Computed values

According to HSE06+D3(BJ), Al1 Ga1 S3 (Cmc21, No. 36) has a B0 of 53 GPa.

At the GGA-PBEsol level, Mg1 O3 Zn2 (P3m1, No. 156) (20 GPa) shows a wavenumber of the lowest-lying optical phonon at the Brillouin zone centre (negative if imaginary) of 48.12 cm-1, a direction-averaged lattice contribution to the thermal conductivity at room temperature of 18.22 W/m-K, a lattice thermal conductivity κ⊥ (normal to c) at room temperature of 20.17 W/m-K, a κL,c(300 K) of 14.31 W/m-K and a κl,avg (300 K, no isotope scattering) of 18.93 W/m-K.

According to HSE, RbNiSe2 (I-4m2) has a heat of formation of -0.51 eV/atom.

At the optB88-vdW level, Cu1 Hf1 Zr2 (P4/mmm, No. 123) (remark: without LO-TO splitting) shows an ω_max(Γ) of 177 cm-1.

At the r²SCAN level, Ta5 W1 (Cmmm, No. 65) shows a mean atomic volume of 17.6 Å³/atom.

At the r²SCAN level, RuPdAl2 (P4/mmm) (remark: doubtful: the cell and its end members may not have kept one structure) shows an excess enthalpy over a mechanical mixture of Pm-3m PdAl and Pm-3m RuAl of -96.28 meV/atom.

According to GGA-PBEsol, Ag2 Ba1 S2 Se2 Sn1 (C2, No. 5) (remark: without LO-TO splitting) has an ω_max(Γ) of 332 cm-1.

According to SevenNet-0 (machine-learned potential), C1 Mo3 N1 Ru1 (Imm2, No. 44) has a heat of formation of -0.12 eV/atom.

According to r2SCAN+rVV10, Ag3 Au2 (R-3m, No. 166) has a heat of formation of -0.05 eV/atom.

According to GGA-PBEsol, cubic perovskite CsYbCl3 (Pm-3m) (+2.4% uniaxial strain along [110], other dimensions held) has a static εr of 10.2.

According to HSE, ordered Rb2Se0.5Te0.5 (R-3m, No. 166) (under biaxial strain of -3.6% in the (11-20) plane) has a calculated VBM–CBM gap of 2.62 eV.

At the vdW-DF2 level, Au2 Cu1 Nb3 Zn6 (Cmmm, No. 65) (-2.4% uniaxial strain parallel to [010]) shows a mean atomic volume of 17.2 Å³/atom.